Compound  Space group  System  Method  Remark  Electron effective mass m* [mₑ]
SbSeCl  C2/m  2D form, 4 monolayers  r²SCAN+D3(BJ)  -  0.30
Ba2Cu2Cd2S5  C2/m  -  r²SCAN+SOC  -  0.27
Zn2Al3InSi2N8  C2  -  SG4  -  0.28
ordered Hg0.5Zn0.5S  Cm  -  GAM  -  0.13
GaAl2As3  Cmc21  -  PBEsol+D3(BJ)  -  0.28
GaAl3P2Sb2  Cm  -  DFT-HSE06  -  0.23
ordered Mg0.5Zn0.5Se  Pna21  -  DFT-r2SCAN  -  0.18
Mo2RuTe4  P-1  -  DFT-HSE06  doubtful  0.83
Hf2SnS4Se2  Cm  -  mTASK  doubtful  0.68
ZnCdTaN3  C2/m  -  vdW-DF-C09  -  0.59
Cs2HfBr2Cl3I  Fmm2  -  DFT-PBEsol  doubtful  1.36
RbNaMgO2  C2/c  -  r²SCAN+D3(BJ)  -  0.37
LiTaCoAl  F-43m  -  DFT-r2SCAN  -  3.20
Ir2SbAsTe2  P21  -  DFT-PBEsol  -  0.66
Tl2ReBr6  C2/m  2D form, 1-layer  HSEsol  not the ground state  0.80
BaAl2Se4  Cccm  -  DFT-PBEsol  -  0.49
HfMoO5  C2/c  -  DFT-r2SCAN  -  1.24
PbGeI4  C2/m  sheet, 2 layers  r²SCAN+rVV10  -  0.26
Hf4Pt4AlInSb2  I-4  -  vdW-DF-cx  -  0.73
ZrSHCl  R3m  2D form, 1-layer  rev-vdW-DF2  -  1.95
Be4SiC3N8  C2  -  DFT-PBEsol  -  0.40
Sn3Ge2S2Se8  Cm  2D form, 1-layer  rVV10  doubtful: the gap is so narrow that the bands may be inverted  0.36
H3OBr  R3m  2D form, 3 monolayers  rVV10  -  0.45
ordered Fr2Sb0.5As2.5  Cm  -  DFT-HSE06  -  0.46